Computed values

Task: estimate the DFT (r2SCAN) result for a free-standing 1.46 nm diameter [110] nanowire of PtAl2 [Fm-3m] (41 atoms per repeat, as Al27Pt14).
Answer: density of states at the Fermi level 0.255 states/(eV atom)

Task: estimate the LAK on r²SCAN geometries result for Zn2SnO4 (P4122), with 25% of Sn replaced by Ce (3.1 × 10^21 cm^-3) (periodic charge-neutral doping, pristine r2SCAN lattice constants, SOC not included) (remark: not checked against measurements).
Answer: theoretical mean energy of the Ce f level in the gap (above the valence band edge) 2.36 eV, theoretical bottom of the Ce f level in the gap (above the valence band edge) 2.35 eV, theoretical top of the Ce f level in the gap (above the valence band edge) 2.37 eV, filling of the Ce f level in the gap 0.0 % and share on Ce of the Ce f level in the gap 99 %

Q: What does RPBE ΔSCF on r²SCAN+rVV10 geometries give for an O atom (bonded to H and C) of intact adsorbed HCOOH on pristine Pd(111) (adsorption density 0.95 nm⁻²) (remark: not checked against measurements)?
A: The core-level O 1s binding-energy shift (relative to O bonded to H and C in gaseous HCOOH, after adding the adsorbate-free surface's work function) is -2.53 eV.

Task: estimate the rev-vdW-DF2 result for solid Pt(C9H12F6NO2)2 (C9H12F6NO2 has SMILES COCCN=C(C)CC([O-])(C(F)(F)F)C(F)(F)F) (molecular lattice, sp. gr. P-1, primitive-cell Z = 1, hypothetical packing borrowed from the Pd congener) (remark: this method missed its lab check on differences between like compounds; melting and decomposition are ignored; this method overstates metal-organics' vapor pressures, on average over tenfold; this functional's sublimation energies depend on the pseudopotentials).
Answer: log10 of the vapor pressure in Pa (25 °C) -9.0, log10 of the vapor pressure in Pa (175 °C) 0.3, log10 of the vapor pressure in Pa (225 °C) 2.1, log10 of the vapor pressure in Pa (275 °C) 3.6 and sublimation temperature at a vapor pressure of 1 Torr 498 K

Task: estimate the PBEsol at r²SCAN's lattice result for a defect pair of Ti substituting for Si and a Si-on-N antisite in beta-Si3N4 (charge +2, Cs symmetry, local vibrational mode: the 2nd highest of 2, mostly of atoms other than the defect's Si, in a phonon gap) (remark: its lab check passed, but had no case like this; the ground state's spin is unsure; may lie within the host's longitudinal optical band).
Answer: harmonic wavenumber 760 cm-1

Task: estimate the binary-encounter-Bethe (BEB) theory on G0W0 levels//ωB97X-D3(BJ) result for gaseous ZnMe(SH) (name: methyl(sulfanyl)zinc) (remark: not checked against measurements).
Answer: total electron-impact ionization cross section at 70 eV 10.5 Å², total electron-impact ionization cross section at 100 eV 10.2 Å², total electron-impact ionization cross section at 200 eV 8.29 Å², total electron-impact ionization cross section at 500 eV 5.14 Å² and total electron-impact ionization cross section at 1000 eV 3.23 Å²

Task: estimate the r²SCAN ΔSCF on HSE06+D3(BJ) geometries result for a Hf atom (bonded to 5 O at 1.97 to 2.25 Å and 1 F at 2.07 Å; bonded to the added F; 2.2 Å into the amorphous HfO2 from the interface) at an O vacancy with added F (charge +1; 1.0 Å into the amorphous HfO2 from the interface) in a stack of single-layer MoS2 with an amorphous HfO2 overlayer (remark: atoms' shifts narrowly missed their lab check; one small model of the interface; the frozen core made Hf's shifts 21% too large in test molecules).
Answer: core-level Hf 4f binding-energy shift (relative to the same atom without the defect) 0.79 eV

Task: estimate the G0W0@ωB97X-D3(BJ)//ωB97X-D3(BJ) result for gaseous HN3 (name: hydrazoic acid) (remark: not checked against measurements).
Answer: binding energy of occupied level 6 (counted from the highest, with levels of like energy grouped) 20.8 eV, binding energy of occupied level 7 (counted from the highest, with levels of like energy grouped) 30.4 eV and binding energy of occupied level 8 (counted from the highest, with levels of like energy grouped) 35.8 eV

Task: estimate the DFT (r2SCAN) result for a Si dangling bond (backed by three Si) near the interface of HfO2 on Si(001) (0.7 Å into the Si from interface 2, the lower (001) face of Si against HfO2, total charge -1, reaction: Si-H + H in a bond of the channel → bare Si + H2) (remark: one path at one site in one model; only one step of a longer route, starting from an intermediate; the products have a lower arrangement; only H's modes are counted; the same calculation in HSE06 missed its lab check).
Answer: zero-point correction to the forward barrier (with hydrogen) -0.064 eV, zero-point correction to the forward barrier (with deuterium) -0.045 eV, zero-point correction to the reverse barrier (with hydrogen) -0.027 eV, zero-point correction to the reverse barrier (with deuterium) -0.019 eV, zero-point correction to the reaction energy (with hydrogen) -0.037 eV and zero-point correction to the reaction energy (with deuterium) -0.026 eV

Q: What does r²SCAN+rVV10//rev-vdW-DF2 give for Al(C2H5)3 on Al/Sc-terminated Al3Sc(111) with 6.9 preadsorbed Br atoms/nm² (surface cell area 1.16 nm²) (remark: the same calculation in rev-vdW-DF2 missed its lab check on clean surfaces; it binds differently on the clean surface)?
A: The change in adsorption energy from the clean surface (positive if weaker) is 0.82 eV.

Q: What does r²SCAN+rVV10 on rescaled r²SCAN geometries give for C bound to a monovacancy in Ag [Fm-3m, No. 225] (vacancies in thermal equilibrium, CH4 and H2 partial pressures of 1 bar each, neglecting compound formation) (remark: not checked against measurements; a site further from the vacancy may bind it more)?
A: The log10 of the solubility in C atoms per host atom (100 °C) is -71.9, the log10 of the solubility in C atoms per host atom (400 °C) is -37.0 and the log10 of the solubility in C atoms per host atom (800 °C) is -20.5.

Q: What does hybrid DFT (HSE06) give for Hg on Ga's site in CuAu-I ordered InGaAs2 [P-4m2] (an ordered alloy, in its lowest form at each charge) (remark: not checked against measurements)?
A: The lowest principal value of the elastic dipole (positive if it expands the crystal) (charge -1, Fermi level at the valence band top) is 3.5 eV, the middle principal value of the elastic dipole (positive if it expands the crystal) (charge -1, Fermi level at the valence band top) is 3.5 eV and the highest principal value of the elastic dipole (positive if it expands the crystal) (charge -1, Fermi level at the valence band top) is 5.3 eV.

Task: estimate the transition-state theory on rev-vdW-DF2//r²SCAN+rVV10 result for the etch step *W + *NH2 + HF(g) → *W-F + NH3(g) (HF turning NH2 into NH3; once the site has reacted with 2 HF) on bare tetragonal W2N(001), of the β-Mo2N type (1.46 nm² surface cell) (remark: not checked against measurements; its electronic state is in doubt; the products lie above the transition state; the surface is metastable, as it has a lower form).
Answer: log10 of the rate of crossing the barrier in s⁻¹ (from the gas at 1 Torr, per free site, 250 °C) 3.2, log10 of the rate of crossing the barrier in s⁻¹ (from the gas at 1 Torr, per free site, 600 °C) 3.0, log10 of the rate constant of crossing the barrier in s⁻¹ (from the adsorbed state, 25 °C) 2.3, log10 of the rate constant of crossing the barrier in s⁻¹ (from the adsorbed state, 250 °C) 7.1 and log10 of the rate constant of crossing the barrier in s⁻¹ (from the adsorbed state, 600 °C) 9.7

Q: What does HSE06 ΔSCF on r²SCAN+rVV10 geometries give for a Ru atom (in a molecule with no bond to the surface; bonded to 10 C) of intact adsorbed Ru(EtCp)2 on hydroxylated α-Al2O3(0001) slab carrying 15.3 bridging OH groups per square nanometer of surface (adsorption density 0.73 nm⁻²) (remark: its lab check passed, but had no case like this; its calibration, in a metal, may not carry over; less sure for a transition metal in a compound)?
A: The core-level Ru 3d5/2 binding energy (from the vacuum level of the adsorbate-free surface, calibrated to one measured line) is 284.70 eV.

Task: estimate the harmonic transition-state theory on optB88-vdW//rev-vdW-DF2 result for SiH4* decomposition to SiH3* and H* on the (10-15) face of ruthenium carrying 1.8 acetylacetonate groups per square nanometer (1.69 nm² cell, acac: acetylacetonate) (remark: the same calculation in rev-vdW-DF2 missed its lab check on clean surfaces' barriers).
Answer: log10 of the backward rate constant in s⁻¹ (300 °C, per site at unit coverages) 11.1 and log10 of the reaction probability per collision from the gas (300 °C, if the layer doesn't block it) 0.0

Task: estimate the detailed balance with unit sticking on r²SCAN+rVV10//rev-vdW-DF2 result for Al(Me-amd)Cl2 on the Al-terminated NiAl(100) slab (Me-amd: N,N'-dimethylacetamidinate) (remark: the same calculation in rev-vdW-DF2 missed its lab check on binding energies).
Answer: log10 of the desorption rate constant in s⁻¹ (200 °C) -17.8, log10 of the desorption rate constant in s⁻¹ (300 °C) -10.9 and log10 of the desorption rate constant in s⁻¹ (400 °C) -6.1